*HCOOH → *CHOH + *O on Mo(110) predosed with bromine to 5.3 atoms nm⁻², 1.12 nm² surface supercell / rev-vdW-DF2 (remark: this method missed its lab check on clean surfaces' barriers; the barrier may be too high, as the path starts above the reactants' lowest state) / ΔE_a,app (covered − clean), with gas-phase reference states 0.64 eV
6-cation-layer free-standing (0001) slab of hexagonal wurtzite GaN (P63mc), 2×2 supercell, 3 Cl⁻ adsorbed on the positive surface and as many H⁺ on the negative surface per 35 Å² cell / r²SCAN+rVV10 (remark: not checked against measurements) / mean cation–anion bond length in cation layer 1 (numbered from the positively polarized face) 2.041 angstrom / mean cation–anion bond length in cation layer 2 (numbered from the positively polarized face) 1.950 angstrom / mean cation–anion bond length in cation layer 3 (numbered from the positively polarized face) 1.948 angstrom / mean cation–anion bond length in cation layer 4 (numbered from the positively polarized face) 1.948 angstrom / mean cation–anion bond length in cation layer 5 (numbered from the positively polarized face) 1.949 angstrom / mean cation–anion bond length in cation layer 6 (numbered from the positively polarized face) 1.937 angstrom
a-Si3N4 with 4.3 NH2/nm² and 4.3 NH/nm², MoCl5 adsorbed on a full inhibitor layer of benzenethiol (bound by PhSH + NH2* → C6H5S* + NH3; 3.4 per nm²), less one molecule per cell,, 1.16 nm² surface unit cell / optB88-vdW//r²SCAN+rVV10 (remark: not checked against measurements; one patch of a glass that a learned potential made; the slab has a lower form) / energy change on adsorption of the intact molecule (negative if bound) -1.40 eV
CH3C(C)C(CH3)O on Ru(0001) / optB88-vdW//rev-vdW-DF2 (remark: the same calculation in rev-vdW-DF2 missed its lab check) / E_form (ref. CH4(g), H2O(g), H2(g)) 3.42 eV